DFT results

## Pt2Ni5 (C2/m), (001) surface, 5.7 Å film
DFT (r2SCAN) results
surface energy per unit area: 2.39 J m-2

## (010)-oriented RhNiCu2 surface (C2/m), 5.1 Å film
SevenNet-l3i5 (machine-learned potential) results
surface energy per unit area: 1.93 J m-2

## (100)-oriented CaAuIn surface (Pnma), 3.6 Å film
PET-OMAD-S (machine-learned potential) results
surface energy per unit area: 0.76 J m-2

## (010)-oriented CdZn4Se4Te surface (Imm2), 8.2 Å film
hybrid DFT (HSE06) results
surface energy per unit area: 0.31 J m-2

## (100)-oriented K2NaCdF6 surface (I4/m), 6.0 Å film
DFT (PBEsol) results
surface energy per unit area: 0.33 J m-2

## (110)-oriented Y5Ir4Ni surface (P4/mmm), 9.4 Å film
hybrid DFT (HSE06) results
remark: doubtful: it includes the strain energy of another functional's geometry
surface energy per unit area: 1.43 J m-2

## (100)-oriented RbBa2TaO5 surface (Immm), 8.1 Å film
DFT-LDA results
remark: doubtful: it includes the strain energy of another functional's geometry
surface energy per unit area: 0.84 J m-2

## TiWSi (Pnma), (001) surface, 8.0 Å film
DFT (r2SCAN) results
surface energy per unit area: 2.64 J m-2